We ran PBEsol on Nb3MoCrN5 (P3m1) and found that its density of states within about 0.2 eV of the Fermi level is 0.445 states/eV per atom.